{"compound": "Ti2Ir2BiSb", "space_group": "P-4m2", "method": "LDA", "remark": "without LO-TO splitting", "highest-frequency Γ mode without LO–TO splitting [cm-1]": 272}
{"compound": "rutile vanadium dioxide", "space_group": "P42/mnm, #136", "system": "+2% uniaxial strain along [110]", "method": "r2SCAN", "remark": "without LO-TO splitting", "highest-frequency Γ mode without LO–TO splitting [cm-1]": 624, "experiment": "unstrained VO2 (low-temperature phase, P21/c): highest zone-centre phonon 710 cm⁻¹ (infrared-active, E perpendicular to a_m, infrared spectroscopy)"}
{"compound": "BeCuP", "space_group": "F-43m", "method": "MACE-MPA-0+D3(BJ) (machine-learned potential)", "remark": "without LO-TO splitting", "highest-frequency Γ mode without LO–TO splitting [cm-1]": 375}
{"compound": "tetragonal TiMo7", "space_group": "P4/mmm, #123", "method": "HSE06", "remark": "without LO-TO splitting", "highest-frequency Γ mode without LO–TO splitting [cm-1]": 312}
{"compound": "hexagonal ZrNbC", "space_group": "P-62m, #189", "method": "PBEsol", "remark": "without LO-TO splitting", "highest-frequency Γ mode without LO–TO splitting [cm-1]": 436}
{"compound": "half-Heusler ZrPdSn", "method": "PET-MAD-S 1.6 (machine-learned potential)", "remark": "without LO-TO splitting", "highest-frequency Γ mode without LO–TO splitting [cm-1]": 200}
{"compound": "Zr4Nb4SiGe3", "space_group": "I4mm", "method": "PBEsol", "remark": "without LO-TO splitting", "highest-frequency Γ mode without LO–TO splitting [cm-1]": 351}
{"compound": "tetragonal Cr8Al3C", "space_group": "P422, #89", "method": "PET-OMat-S (machine-learned potential)", "remark": "without LO-TO splitting", "highest-frequency Γ mode without LO–TO splitting [cm-1]": 619}